Simulation summary

PBEsol gives ordered Mg0.5Zn0.5O (P63mc) a lowest optical phonon at the zone centre (negative if imaginary) of 78.14 cm⁻¹, a mean lattice thermal conductivity at 300 K of 35.76 W/(m K), a lattice thermal conductivity across the c axis at 300 K of 41.88 W/(m K), a lattice thermal conductivity along the c axis at 300 K of 23.50 W/(m K) and a mean lattice thermal conductivity at 300 K with a single isotope of each element of 38.83 W/(m K).
PET-MAD-S 1.6 (machine-learned potential) gives NbMo2Pt (P42/mmc) a lowest optical phonon at the zone centre (negative if imaginary) of 55.50 cm⁻¹.